First-principles data

Task: estimate the PBE result for CoFe in Pm-3m (remark: doubtful).
Answer: density of states within about 0.4 eV of the Fermi level 0.697 states/eV per atom and spin polarisation near the Fermi level -54.78 %

Q: What does PBE give for Na<sub>Hf</sub> (site 2 of 2) in Hf<sub>2</sub>TiNbN<sub>4</sub> in Pmn2<sub>1</sub> (12.5% Na)?
A: The density of states within about 0.4 eV of the Fermi level is 0.289 states/eV per atom.